Calculated properties

We ran r2SCAN-D4//ωB97X-D3(BJ) on the electron-induced cleavage of a free HfCl₄(OH₂) molecule into neutral HfCl₄, the H₂O⁺ fragment ion and 2 outgoing electrons (remark: not checked against measurements) and found that its thermodynamic threshold energy at 0 K is 12.97 eV.
When the SH⁻ + VCl₃ fragmentation channel in DEA to gaseous VCl₃(SH) is calculated with CCSD(T)//ωB97X-D3(BJ) (remark: not checked against measurements; some of this molecule's thresholds have a large triples correction), the thermodynamic threshold energy at 0 K is 0.23 eV.
We ran B2GP-PLYP-D3(BJ)//ωB97X-D3(BJ) on the dipolar dissociation (DD) channel e⁻ + MoFCl → F⁻ + [MoCl]⁺ + e⁻ (gas phase) (remark: not checked against measurements) and found that its thermodynamic threshold energy at 0 K is 9.78 eV.
When the gas-phase dissociative ionization e⁻ + Te(OEt)2 → Te(OEt) + OEt⁺ (rearranged) + 2 e⁻ is calculated with ωB97M-V//ωB97X-D3(BJ) (remark: not checked against measurements), the thermodynamic threshold energy at 0 K is 8.57 eV.
We ran ωB97M-V//ωB97X-D3(BJ) on the gas-phase dissociative ionization e⁻ + MoF2 → MoF + F⁺ + 2 e⁻ (remark: not checked against measurements) and found that its thermodynamic threshold energy at 0 K is 22.69 eV.
When dissociative electron capture by gaseous FeI₂(CO)₄ to form the FeI₂(CO)₃⁻ anion and neutral CO is calculated with B2GP-PLYP-D3(BJ)//ωB97X-D3(BJ) (remark: not checked against measurements), the thermodynamic threshold energy at 0 K is -2.59 eV.
We ran B2GP-PLYP-D3(BJ)//ωB97X-D3(BJ) on the gas-phase dissociative ionization e⁻ + ZnMe(vinyl) → ZnMe⁺ + C2H3 + 2 e⁻ (remark: not checked against measurements) and found that its thermodynamic threshold energy at 0 K is 10.70 eV.
When the gas-phase ion-pair formation e⁻ + RhBr4 → RhBr3⁺ + Br⁻ + e⁻ is calculated with CCSD(T)//ωB97X-D3(BJ) (remark: not checked against measurements; a ground state's spin is unsure), the thermodynamic threshold energy at 0 K is 7.78 eV.
We ran r2SCAN-D4//ωB97X-D3(BJ) on the gas-phase dissociative ionization e⁻ + dmamp → (CH3)2NCH2C(CH3)2⁺ (rearranged) + O + 2 e⁻ (parent molecule: 1-dimethylamino-2-methyl-2-propoxyl radical) (remark: not checked against measurements) and found that its thermodynamic threshold energy at 0 K is 9.74 eV.
When the gas-phase dissociative electron attachment e⁻ + CH2SiMe3 → CH3Si(CH)(CH3)2⁻ + H (parent molecule: trimethylsilylmethyl radical) is calculated with PBE0-D3(BJ)//ωB97X-D3(BJ) (remark: not checked against measurements), the thermodynamic threshold energy at 0 K is 3.50 eV.
We ran PBE0-D3(BJ)//ωB97X-D3(BJ) on the gas-phase dissociative ionization e⁻ + AlMe3(NMe3) → AlMe2(NMe3) + CH3⁺ + 2 e⁻ (remark: not checked against measurements) and found that its thermodynamic threshold energy at 0 K is 13.51 eV.
We ran PBE0-D3(BJ)//ωB97X-D3(BJ) on the gas-phase dissociative electron attachment e⁻ + BMe(NEtMe) → B(NEtMe) + CH3⁻ (remark: not checked against measurements) and found that its thermodynamic threshold energy at 0 K is 3.22 eV.
When the gas-phase ion-pair formation e⁻ + Si(O)HBr → SiOBr⁺ + H⁻ + e⁻ is calculated with ωB97M-V//ωB97X-D3(BJ) (remark: not checked against measurements), the thermodynamic threshold energy at 0 K is 11.75 eV.
We ran B2GP-PLYP-D3(BJ)//ωB97X-D3(BJ) on the gas-phase ion-pair formation e⁻ + c-C5H10 → C5H9⁺ (SMILES [CH]1CCCC1) + H⁻ + e⁻ (parent molecule: cyclopentane) (remark: not checked against measurements) and found that its thermodynamic threshold energy at 0 K is 10.57 eV.
When the NCO⁻ + AlH₂ fragmentation channel in DEA to gaseous AlH₂(NCO) is calculated with CCSD(T)//ωB97X-D3(BJ) (remark: not checked against measurements), the thermodynamic threshold energy at 0 K is 1.78 eV.
When the gas-phase ion-pair formation e⁻ + NEtMe → NEt⁺ (rearranged) + CH3⁻ + e⁻ (parent molecule: ethylmethylaminyl radical) is calculated with r2SCAN-D4//ωB97X-D3(BJ) (remark: not checked against measurements), the thermodynamic threshold energy at 0 K is 9.92 eV.